DFT results

r2SCAN+SOC run on NiAs-type TiSe (space group P63/mmc), I substituting for Se, 1 in 18 (remark: doubtful: the average over energy may be far from the value at the Fermi level itself, and can even change the other way) finished: density of states within about 0.4 eV of the Fermi level = 0.717 states/eV per atom
HSE06 hybrid DFT run on Pd5Al3 (space group Pbam), Sn substituting for Al (8-fold site), 1 in 12 finished: density of states within about 0.4 eV of the Fermi level = 0.287 states/eV per atom
r2SCAN meta-GGA run on ScPd14Ag (space group P4/mmm), neutral Sc-on-Pd antisite (site 3 of 5), 32-atom cell finished: density of states within about 0.4 eV of the Fermi level = 0.972 states/eV per atom
DFT (PBEsol) run on La3B2N4 (space group Immm), oxygen substituting for nitrogen (O_N), sublattice concentration 1/16 finished: density of states within about 0.4 eV of the Fermi level = 0.159 states/eV per atom
r2SCAN meta-GGA run on La6YSe8 (space group I4/mmm) finished: density of states within about 0.4 eV of the Fermi level = 0.491 states/eV per atom
HSE06 hybrid DFT run on Ru2CoAl3 (space group Fmmm), Pt substituting for Al (next to 2 Co and 6 Ru), 1 in 12 finished: density of states within about 0.4 eV of the Fermi level = 0.277 states/eV per atom
HLE17 run on BaIrP (space group Cmce) finished: density of states within about 0.4 eV of the Fermi level = 0.591 states/eV per atom
vdW-DF-cx run on YPdZn (space group P31m), indium substituting for zinc (In_Zn), sublattice concentration 1/9 finished: density of states within about 0.4 eV of the Fermi level = 0.655 states/eV per atom
r2SCAN+D3(BJ) run on Ti2O3 (titanium sesquioxide) (space group Immm) finished: density of states within about 0.4 eV of the Fermi level = 0.482 states/eV per atom
r2SCAN meta-GGA run on Pd5Au2Cu (space group I4/mmm), platinum substituting for palladium (Pt_Pd) (next to 4 Au and 8 Pd), sublattice concentration 1/20 finished: density of states within about 0.4 eV of the Fermi level = 0.960 states/eV per atom
r2SCAN meta-GGA run on AgIn4SbSe8 (space group R3m), neutral vacant selenium site (Va_Se) (next to 3 In and 1 Sb), supercell size: 28 atoms finished: density of states within about 0.4 eV of the Fermi level = 0.047 states/eV per atom
HSEsol run on Ti4NbCN4 (space group I4/mmm), neutral vacant nitrogen site (Va_N) (next to 6 Ti), supercell size: 50 atoms finished: density of states within about 0.4 eV of the Fermi level = 0.328 states/eV per atom
optB88-vdW run on MgScPtCu (space group F-43m), palladium substituting for platinum (Pd_Pt), sublattice concentration 1/8 finished: density of states within about 0.4 eV of the Fermi level = 0.589 states/eV per atom
DFT-LDA run on Zr4NbAu3 (space group P4/mmm), indium substituting for gold (In_Au) (8-fold site), sublattice concentration 1/12 finished: density of states within about 0.4 eV of the Fermi level = 1.093 states/eV per atom
r2SCAN meta-GGA run on Hf3Ti5Co4Au4 (space group Cm) finished: density of states within about 0.4 eV of the Fermi level = 0.709 states/eV per atom, energy of mixing from Hf2CoAu and Ti2CoAu in the P21/m structure = 22.62 meV/atom
r2SCAN+SOC run on HfMoCr4 (space group F-43m) finished: density of states within about 0.4 eV of the Fermi level = 0.984 states/eV per atom